Simulation summary

1. reaction C2* → 2 C* on Co/Si-terminated CoSi(100) precovered with 15.4 Si per nm², lateral cell area: 1.17 nm²: harmonic transition-state theory on optB88-vdW//rev-vdW-DF2 (remark: the same calculation in rev-vdW-DF2 missed its lab check on clean surfaces' barriers; the surface itself rearranges; the layer rearranges into a higher form than its reference, and a lower one may exist) log10 of the forward rate coefficient in s⁻¹ at 200 °C 1.5, log10 of the forward rate coefficient in s⁻¹ at 300 °C 3.5, log10 of the forward rate coefficient in s⁻¹ at 400 °C 5.0, common logarithm of the rate constant of the back reaction in s⁻¹ per site, at 300 °C and unit coverages -3.1
2. amorphous InGaZnO_x (In/Ga/Zn molar ratio 10/1/1), O atom (bonded to 2 In, 1 Ga and 1 Zn; 3.96 Å from the defect) at interstitial H (charge -1; as H on metal; nearest metals In at 1.8 Å, In at 2.1 Å, Ga at 2.9 Å, In at 3.6 Å and In at 3.7 Å): LAK on r²SCAN geometries (remark: such values missed their lab check; a learned potential made the glass; usually not the lowest form at this charge) ¹⁷O quadrupole coupling constant (C_Q) 1.75 MHz
3. initially clean W(110) after adsorption of 10.6 H atoms per nm², reaction 1/2 H2(g) → H(surface), A = 0.85 nm² per surface cell: RPBE//r²SCAN+rVV10 (remark: r2SCAN+rVV10 missed its lab check) ΔE_r averaged over coverage from 0 to this value -0.60 eV, mean differential reaction energy over the coverage step from 7.1 per nm² to this coverage -0.59 eV
4. a 4-atom Ir cluster on TiN(111), with a full layer of O in the places of the next N, and H on one O in three, lowest form found, unreacted with the surface: r²SCAN+rVV10 (remark: this method missed its lab check; a larger cell may hold a lower, longer shape; rests on an intact structure that is metastable against reacting with the surface; an idealized termination) energy gain per atom on clustering of isolated adatoms (positive if clustering is favorable) 2.76 eV, energy cost of splitting off one atom as an isolated adatom 3.89 eV, formation energy per atom with respect to bulk metal 3.45 eV, E_b = (E_slab + n E_atom − E_cluster/slab)/n 4.13 eV, splitting energy into 2-atom + 2-atom adsorbed clusters 4.40 eV
5. a-InGaZnO₄ cooled at a rate of 3 × 10¹² K/s, O atom (bonded to 2 In and 1 Ga at 1.97 to 2.10 Å), pristine, quenched model 3: DFT-r2SCAN (remark: such values missed their lab check; a learned potential made the glass) ¹⁷O quadrupole coupling constant (C_Q) 4.43 MHz, asymmetry parameter of the nuclear quadrupole interaction 0.12
6. cubic carbon (space group Fd-3m), point defect Sn(C): DD-RSH-CAM highest thermodynamically stable charge state 1 e, lower end of the stable charge-state range 0.00 e
7. SiHF₃(ads) → SiHF₂(ads) + F(ads) on NiSi(010) (Ni/Si termination, b < a < c): RPBE//rev-vdW-DF2 (remark: not checked against measurements) energy of reaction with all species adsorbed separately -0.54 eV
8. isolated neutral Rb–Y diatomic system, pair energy minus the sum of the isolated-atom energies, lowest state found: scalar-relativistic PBE0 (remark: not checked against measurements) pair interaction energy at an interatomic distance of 0.3 Å 9108.6 eV, pair interaction energy at an interatomic distance of 0.35 Å 6086.4 eV, pair interaction energy at an interatomic distance of 0.4 Å 4243.3 eV, pair interaction energy at an interatomic distance of 0.45 Å 3095.0 eV, pair interaction energy at an interatomic distance of 0.5 Å 2258.6 eV, pair interaction energy at an interatomic distance of 0.6 Å 1216.7 eV
9. the Σ3 (111)[1-10] symmetric tilt grain boundary in rock-salt HfN: DFT-PBEsol (remark: not checked against measurements) W_sep 5.95 J/m2
10. monoclinic hafnia, Al(Hf)–Al(Hf) pair, charge -2, atom: O with 1 Al at 1.92 Å and 2 Hf at 2.11 to 2.15 Å, 1.9 Å from the defect: DFT-r2SCAN ground-state Bader charge of O -1.43 e, Δq_Bader(O) relative to the pristine bulk -0.08 e
11. a-Al₂O₃ with OH coverage of 7.2 nm⁻², surface O atom (bonded to H and Al, and to W of the adsorbate; 0.1 Å below the adsorbate-free surface's top heavy atom) beside intact adsorbed WF6, adsorbate coverage of 0.90 per nm²: r²SCAN+rVV10 (remark: one small patch, and a learned potential made the glass; the surface is metastable, as it has a lower form; a bond of the surface opens) interatomic distance between bonded O and H atoms 0.96 angstrom, interatomic distance between bonded O and Al atoms 1.84 angstrom, r(O_surf–W_ads) 2.13 angstrom
12. polar orthorhombic (Pca21) HfO2 with Sr on 3.12% of the cation sites and compensating vacancies on 1.56% of the O sites, (001) film at 0% biaxial strain, one quasi-random Hf31SrO63 cell, uniform polarization reversal with oxygen crossing the cation planes, through Pbcm: DFT-PBEsol (remark: not checked against measurements) switching barrier E_b 163.6 meV per formula unit, energy difference between the reversed and initial states at fixed dopant positions -0.1 meV per formula unit, ferroelectric polarization P_s along c, half of the total reversal 2P_s 65.7 μC/cm²
13. the reaction 48/13 Al3Ta(s) + Ta((CH3)3CN)(N(CH3)2)3(g) → 23/13 Al4C3(s) + 4 AlN(s) + 61/13 TaC(s) + 27/2 H2(g): r²SCAN+rVV10//rev-vdW-DF2 (remark: this method missed its lab check, putting depositions too far uphill) E_elec(products) − E_elec(reactants) -10.82 eV, Gibbs free energy change at 200 °C for gaseous reactants and products each at 1 bar -20.27 eV, Gibbs free energy change at 300 °C for gaseous reactants and products each at 1 bar -21.60 eV, Gibbs free energy change at 400 °C for gaseous reactants and products each at 1 bar -22.96 eV
14. N₂* → 2 N* on Rh(211): RPBE//rev-vdW-DF2 activation energy from the adsorbed reactant 1.70 eV, E_a,app (from the gas-phase reactant) 1.23 eV
15. orthorhombic titanium disilicide (space group Fddd), cleavage fracture on (001) planes, C54 crystal, b axis shortest and c longest, split between planes spaced 2.13 Å, leaving titanium and silicon outermost on each half: DFT-r2SCAN rigid-body separation energy E_sep at a crack opening of 1.05 Å 2.860 J/m2, rigid-body separation energy E_sep at a crack opening of 1.4 Å 3.376 J/m2, rigid-body separation energy E_sep at a crack opening of 1.9 Å 3.719 J/m2, rigid-body separation energy E_sep at a crack opening of 2.6 Å 3.934 J/m2, rigid-body separation energy E_sep at a crack opening of 3.6 Å 4.026 J/m2, unrelaxed cleavage energy at full separation 4.056 J/m2
16. dissociation of adsorbed AlHI into adsorbed AlI and H on Cu(111): optB88-vdW//rev-vdW-DF2 (remark: the same calculation in rev-vdW-DF2 missed its lab check; an adsorbate has partly split) activation energy from the adsorbed reactant 0.27 eV
17. tetragonal (P42/nmc) Hf0.5Zr0.5O2 with Mg on 6.25% of the cation sites and compensating vacancies on 3.12% of the O sites, clamped to the polar phase's (001) plane at 0% biaxial strain, in its own lowest orientation, one quasi-random Hf15Zr15Mg2O62 cell: r²SCAN+rVV10 (remark: not checked against measurements; the tetragonal cell is distorted, and is tetragonal only on average) direction-averaged optical permittivity 4.77
18. Re (0001): DFT-PBEsol E_vac − E_F 5.1 eV
19. LuAu2In (space group Fm-3m), r2SCAN structure: LAK + Boltzmann transport with a constant mean free path (remark: not checked against measurements) orbital magnetoresistance with the field perpendicular to the current (three-axis average, field × mean free path = 100 T nm) 2.0 %, orbital magnetoresistance with the field perpendicular to the current (three-axis average, field × mean free path = 1000 T nm) 47 %, longitudinal orbital magnetoresistance Δρ/ρ at Bℓ = 100 T nm, averaged over three axes 1.5 %, longitudinal orbital magnetoresistance Δρ/ρ at Bℓ = 1000 T nm, averaged over three axes 22 %
20. Al(C₂H₅)₃Cl* → Al(C₂H₅)₃* + Cl* step on the Al-terminated γ-TiAl(110) slab: optB88-vdW//rev-vdW-DF2 (remark: this method puts whole depositions too far uphill) energy of reaction with all species adsorbed separately 0.13 eV
21. amorphous SiO2 with 4.1 OH per nm², reaction O-H* + AlCl3 → O-AlCl2* + HCl (first ligand exchange), 1.45 nm² cell: r²SCAN+rVV10 (remark: not checked against measurements; one patch of a glass that a learned potential made) binding energy before reaction (negative if bound) -1.90 eV, ΔE_rxn from the separated reactants to the separated products -0.94 eV, reaction energy ΔE, separated reactants → separated products, at the most favorable site found -1.38 eV, energy of reaction from isolated reactants to adsorbed products, before any product desorbs -1.26 eV, energy cost of desorbing the gaseous product from the surface 0.32 eV
22. YNi4P2 (space group P42/mnm), r2SCAN structure: HSE06 + Boltzmann transport with a constant mean free path (remark: the same calculation in r2SCAN missed its lab check) ordinary R_H at 295 K (H ∥ a, low-field limit, negative if electron-like) 4.07 ×10⁻¹⁰ m³/C, normal Hall coefficient at 295 K in a weak magnetic field parallel to c (negative for n-type conduction) 6.11 ×10⁻¹⁰ m³/C, 295 K ordinary Hall coeff. (low field, avg. over directions, − for electrons, + for holes) 4.75 ×10⁻¹⁰ m³/C
23. reaction CF3C(O)2CHC(CF3)O* → hfac* + O* on Ir(111), hfac: hexafluoroacetylacetonate: RPBE//rev-vdW-DF2 activation energy from the adsorbed reactant 0.98 eV
24. SrHfO₃ perovskite with 2 Sc on Hf sites and 1 oxygen vacancy per 8 f.u., lowest-energy configuration found, zero stress, space group Pm, pseudocubic axes with a ≤ b ≤ c: PBEsol on r²SCAN+rVV10 geometries (remark: not checked against measurements) a-axis Born effective charge averaged over the Sc atoms 2.81 e, avg. Sc Born effective charge (BEC, bb component) 4.35 e, mean Z*_cc(Sc) 4.39 e, a-axis Born effective charge averaged over the O atoms -2.61 e, avg. O Born effective charge (BEC, bb component) -2.69 e, mean Z*_cc(O) -2.71 e